r2SCAN+rVV10 run on AlN(10-10) with OH and H coadsorbed one per site on all first-layer Al and N atoms respectively, band of the symmetric Hf-N stretch of N bonded to two C and Hf (mixed with the rock of CH3 bonded to N; symmetric N-C stretch of CH3 bonded to N; one mode per cell) at the reacting site after the step O-H* + Hf(NMe2)4 → O-Hf(NMe2)3* + HNMe2, 0.9 nm² cell (remark: not checked against measurements; noisy force constants; the product may have lower forms) finished: infrared intensity per cell for polarization perpendicular to the surface = 4.8 km/mol
r2SCAN on HSE06 geometries run on m-HfO2, O-site Se, charge -1, spin 1/2, on the O site with 3 Hf at a mean 2.08 Å, about C1 symmetry, nucleus: O with 4 Hf at 2.13 to 2.27 Å, 2.13 Å from the atom with the most spin finished: quadrupolar coupling constant χ of oxygen-17 = -0.34 MHz, Voronoi spin population of the atom = 0.072 electrons